[r2SCAN meta-GGA] La2N2S (space group C2/c, No. 15): lattice thermal conductivity along a at 300 K by the Boltzmann equation in r2SCAN = 3.14 W/(m K), lattice thermal conductivity along b at 300 K by the Boltzmann equation in r2SCAN = 3.42 W/(m K), lattice thermal conductivity along c at 300 K by the Boltzmann equation in r2SCAN = 3.54 W/(m K), free path beyond which half of the heat is carried at 300 K by the Boltzmann equation in r2SCAN = 29.9 nm, mean lattice thermal conductivity with one isotope of each element at 300 K by the Boltzmann equation in r2SCAN = 3.42 W/(m K), share of the heat-carrying phonons' scattering that is by four-phonon collisions at 300 K by the Boltzmann equation in r2SCAN = 5.9 %
[r2SCAN meta-GGA] SrMg2P2 (space group P-3m1, No. 164): lattice thermal conductivity along a at 300 K by the Boltzmann equation in r2SCAN = 8.01 W/(m K), lattice thermal conductivity along b at 300 K by the Boltzmann equation in r2SCAN = 8.01 W/(m K), lattice thermal conductivity along c at 300 K by the Boltzmann equation in r2SCAN = 6.35 W/(m K), free path beyond which half of the heat is carried at 300 K by the Boltzmann equation in r2SCAN = 51.5 nm, mean lattice thermal conductivity with one isotope of each element at 300 K by the Boltzmann equation in r2SCAN = 7.56 W/(m K), share of the heat-carrying phonons' scattering that is by four-phonon collisions at 300 K by the Boltzmann equation in r2SCAN = 4.0 %
[r2SCAN meta-GGA] MgVO3 (space group Cmcm) (remark: without scattering by spins): lattice thermal conductivity along a at 300 K by the Boltzmann equation in r2SCAN = 13.81 W/(m K), lattice thermal conductivity along b at 300 K by the Boltzmann equation in r2SCAN = 10.27 W/(m K), lattice thermal conductivity along c at 300 K by the Boltzmann equation in r2SCAN = 13.95 W/(m K), mean lattice thermal conductivity with one isotope of each element at 300 K by the Boltzmann equation in r2SCAN = 12.75 W/(m K), lattice thermal conductivity in its best direction at 300 K by the Boltzmann equation in r2SCAN = 13.95 W/(m K)
[r2SCAN meta-GGA] stannite Cu2BeSnS4: lattice thermal conductivity along a at 300 K by the Boltzmann equation in r2SCAN = 7.31 W/(m K), lattice thermal conductivity along b at 300 K by the Boltzmann equation in r2SCAN = 7.31 W/(m K), lattice thermal conductivity along c at 300 K by the Boltzmann equation in r2SCAN = 6.87 W/(m K), free path beyond which half of the heat is carried at 300 K by the Boltzmann equation in r2SCAN = 128.6 nm, mean lattice thermal conductivity with one isotope of each element at 300 K by the Boltzmann equation in r2SCAN = 7.25 W/(m K), share of the heat-carrying phonons' scattering that is by four-phonon collisions at 300 K by the Boltzmann equation in r2SCAN = 12.5 %
[r2SCAN meta-GGA] GeSe2 (space group Fd-3m, No. 227) (remark: without scattering by electrons): lattice thermal conductivity along a at 300 K by the Boltzmann equation in r2SCAN = 2.26 W/(m K), lattice thermal conductivity along b at 300 K by the Boltzmann equation in r2SCAN = 2.26 W/(m K), lattice thermal conductivity along c at 300 K by the Boltzmann equation in r2SCAN = 2.26 W/(m K), mean lattice thermal conductivity with one isotope of each element at 300 K by the Boltzmann equation in r2SCAN = 2.28 W/(m K), lattice thermal conductivity in its best direction at 300 K by the Boltzmann equation in r2SCAN = 2.26 W/(m K)
[r2SCAN meta-GGA] CuGa2AsTe2 (space group I-4m2, No. 119): lattice thermal conductivity along a at 300 K by the Boltzmann equation in r2SCAN = 15.23 W/(m K), lattice thermal conductivity along b at 300 K by the Boltzmann equation in r2SCAN = 15.23 W/(m K), lattice thermal conductivity along c at 300 K by the Boltzmann equation in r2SCAN = 9.09 W/(m K), free path beyond which half of the heat is carried at 300 K by the Boltzmann equation in r2SCAN = 111.4 nm, mean lattice thermal conductivity with one isotope of each element at 300 K by the Boltzmann equation in r2SCAN = 13.57 W/(m K), share of the heat-carrying phonons' scattering that is by four-phonon collisions at 300 K by the Boltzmann equation in r2SCAN = 13.7 %
[r2SCAN meta-GGA] ordered ZnSn0.5Si0.5N2 (space group Pmn21, No. 31): lattice thermal conductivity along a at 300 K by the Boltzmann equation in r2SCAN = 40.21 W/(m K), lattice thermal conductivity along b at 300 K by the Boltzmann equation in r2SCAN = 33.26 W/(m K), lattice thermal conductivity along c at 300 K by the Boltzmann equation in r2SCAN = 42.03 W/(m K), free path beyond which half of the heat is carried at 300 K by the Boltzmann equation in r2SCAN = 395.6 nm, mean lattice thermal conductivity with one isotope of each element at 300 K by the Boltzmann equation in r2SCAN = 41.68 W/(m K), share of the heat-carrying phonons' scattering that is by four-phonon collisions at 300 K by the Boltzmann equation in r2SCAN = 3.7 %
[r2SCAN meta-GGA] ZnSiAsP (space group I212121, No. 24): lattice thermal conductivity along a at 300 K by the Boltzmann equation in r2SCAN = 20.62 W/(m K), lattice thermal conductivity along b at 300 K by the Boltzmann equation in r2SCAN = 20.12 W/(m K), lattice thermal conductivity along c at 300 K by the Boltzmann equation in r2SCAN = 19.06 W/(m K), free path beyond which half of the heat is carried at 300 K by the Boltzmann equation in r2SCAN = 302.5 nm, mean lattice thermal conductivity with one isotope of each element at 300 K by the Boltzmann equation in r2SCAN = 20.62 W/(m K), share of the heat-carrying phonons' scattering that is by four-phonon collisions at 300 K by the Boltzmann equation in r2SCAN = 6.4 %
[r2SCAN meta-GGA] wolframite InTaO4 (space group P2/c, No. 13): lattice thermal conductivity along a at 300 K by the Boltzmann equation in r2SCAN = 12.72 W/(m K), lattice thermal conductivity along b at 300 K by the Boltzmann equation in r2SCAN = 9.54 W/(m K), lattice thermal conductivity along c at 300 K by the Boltzmann equation in r2SCAN = 16.02 W/(m K), free path beyond which half of the heat is carried at 300 K by the Boltzmann equation in r2SCAN = 48.8 nm, mean lattice thermal conductivity with one isotope of each element at 300 K by the Boltzmann equation in r2SCAN = 12.77 W/(m K), share of the heat-carrying phonons' scattering that is by four-phonon collisions at 300 K by the Boltzmann equation in r2SCAN = 3.6 %
[r2SCAN meta-GGA] wolframite InNbO4: lattice thermal conductivity along a at 300 K by the Boltzmann equation in r2SCAN = 10.18 W/(m K), lattice thermal conductivity along b at 300 K by the Boltzmann equation in r2SCAN = 6.83 W/(m K), lattice thermal conductivity along c at 300 K by the Boltzmann equation in r2SCAN = 12.28 W/(m K), free path beyond which half of the heat is carried at 300 K by the Boltzmann equation in r2SCAN = 37.4 nm, mean lattice thermal conductivity with one isotope of each element at 300 K by the Boltzmann equation in r2SCAN = 9.78 W/(m K), share of the heat-carrying phonons' scattering that is by four-phonon collisions at 300 K by the Boltzmann equation in r2SCAN = 4.2 %
[r2SCAN meta-GGA] defect chalcopyrite HgGa2S4: lattice thermal conductivity along a at 300 K by the Boltzmann equation in r2SCAN = 2.39 W/(m K), lattice thermal conductivity along b at 300 K by the Boltzmann equation in r2SCAN = 2.39 W/(m K), lattice thermal conductivity along c at 300 K by the Boltzmann equation in r2SCAN = 2.30 W/(m K), free path beyond which half of the heat is carried at 300 K by the Boltzmann equation in r2SCAN = 93.7 nm, mean lattice thermal conductivity with one isotope of each element at 300 K by the Boltzmann equation in r2SCAN = 2.38 W/(m K), share of the heat-carrying phonons' scattering that is by four-phonon collisions at 300 K by the Boltzmann equation in r2SCAN = 17.0 %
[r2SCAN meta-GGA] marcasite-type RuTe2 (space group Pnnm, No. 58): lattice thermal conductivity along a at 300 K by the Boltzmann equation in r2SCAN = 22.47 W/(m K), lattice thermal conductivity along b at 300 K by the Boltzmann equation in r2SCAN = 21.18 W/(m K), lattice thermal conductivity along c at 300 K by the Boltzmann equation in r2SCAN = 26.34 W/(m K), free path beyond which half of the heat is carried at 300 K by the Boltzmann equation in r2SCAN = 72.4 nm, mean lattice thermal conductivity with one isotope of each element at 300 K by the Boltzmann equation in r2SCAN = 26.82 W/(m K), share of the heat-carrying phonons' scattering that is by four-phonon collisions at 300 K by the Boltzmann equation in r2SCAN = 4.2 %